DFT results

Formula, Symmetry, System, Theory, Remark, Result
NbSi2, P6222, "Ru migration by the vacancy mechanism, on Nb's site, paired with a vacancy of Nb", PBEsol on r2SCAN geometries, not checked against measurements; an upper bound; activation energies built on it missed their lab check, "activation energy for migration in the [001] direction 5.16 eV; E_m (3D), upper bound 5.50 eV; energy of the highest solute–vacancy exchange transition state above the lowest-energy solute–vacancy pair 4.32 eV"
RuAl, Pm-3m, "Cr migration by the vacancy mechanism, on Ru's site, paired with a vacancy of Ru", DFT-r2SCAN, not checked against measurements; an upper bound; activation energies built on it missed their lab check, 3D migration barrier 2.16 eV; energy of the highest solute–vacancy exchange transition state above the lowest-energy solute–vacancy pair 1.85 eV